{"formula": "wurtzite MgO with 3 Be for Mg in 16 formula units", "case": "single SQS, relaxed to zero stress", "xc": "DFT (PBEsol)", "remark": "not checked against measurements; the wurtzite cell's phonons weren't tested", "energy relative to the rock-salt phase [meV per formula unit]": 44.2}
{"formula": "wurtzite BaO", "case": "zero applied stress", "xc": "DFT (PBEsol)", "remark": "not checked against measurements; the wurtzite cell's phonons weren't tested", "energy relative to the rock-salt phase [meV per formula unit]": 55.8}
{"formula": "wurtzite MgO with 8 Be for Mg in 16 formula units", "case": "relaxed to zero stress, lowest-energy configuration sampled", "xc": "DFT (PBEsol)", "remark": "not checked against measurements; the rock-salt cell is probably only metastable; the rock-salt cell is far from its ideal form; the wurtzite cell's phonons weren't tested", "energy relative to the rock-salt phase [meV per formula unit]": -247.9}
{"formula": "wurtzite SrO", "case": "zero applied stress", "xc": "DFT-LDA", "remark": "not checked against measurements; the wurtzite cell's phonons weren't tested", "energy relative to the rock-salt phase [meV per formula unit]": 186.8}
{"formula": "wurtzite MgO with 5 Be for Mg in 16 formula units", "case": "lowest arrangement found, stress-free", "xc": "r2SCAN+rVV10", "remark": "not checked against measurements; the rock-salt cell is probably only metastable; the wurtzite cell's phonons weren't tested", "energy relative to the rock-salt phase [meV per formula unit]": -45.2}
{"formula": "wurtzite MgO with 6 Be for Mg in 16 formula units", "case": "relaxed to zero stress, lowest-energy configuration sampled", "xc": "r2SCAN+rVV10", "remark": "not checked against measurements; the rock-salt cell is probably only metastable; the rock-salt cell is far from its ideal form; the wurtzite cell's phonons weren't tested", "energy relative to the rock-salt phase [meV per formula unit]": -75.0}